Calculated properties

Nitrogen substituting for oxygen complexed with zirconium substituting for scandium in cubic scandium sesquioxide (charge -2, on the Sc site with 6 O at 2.08 to 2.16 Å) was studied in DFT (r2SCAN) (remark: such values missed their lab check, which had only other elements), where its initial-state ΔBE(Sc 2p) vs. defect-free crystal (single atom at r = 2.4 Å from defect center) equals -0.82 eV, its initial-state ΔBE(Sc 2p) vs. defect-free crystal (single atom at r = 2.5 Å from defect center) equals -0.84 eV, its initial-state ΔBE(Sc 2p) vs. defect-free crystal (single atom at r = 2.6 Å from defect center) equals -0.71 eV, its initial-state ΔBE(Sc 2p) vs. defect-free crystal (single atom at r = 3.5 Å from defect center) equals -0.55 eV, its mean initial-state Sc 2p binding energy shift of 2 atoms at 3.6 Å from the defect centre, relative to the pristine crystal equals -1.02 eV and its initial-state ΔBE(Sc 2p) vs. defect-free crystal (single atom at r = 4.0 Å from defect center) equals -0.63 eV.